[r2SCAN ΔSCF on r2SCAN+rVV10 geometries] fluorinated (-111) facet of m-HfO2 (θ_F = 18.3 nm⁻²), surface O atom (bonded to 3 Hf; 4.7 Å below the adsorbate-free surface's top heavy atom; one of 2 alike) beside intact adsorbed MgCp2, coverage = 0.76/nm2 (remark: its lab check passed, but had no case like this; the surface is metastable, as it has a lower form; partly dissociated, with a bond stretched by over 18%; a bond of the surface opens): core-level O 1s binding energy (from the vacuum level of the adsorbate-free surface, calibrated to one measured line) = 537.37 eV, core-level O 1s binding-energy shift (relative to the substrate's own line) = -0.47 eV, initial-state part of the O 1s shift (relative to the substrate's own line) = -0.34 eV, final-state (screening) part of the O 1s shift (relative to the substrate's own line) = -0.13 eV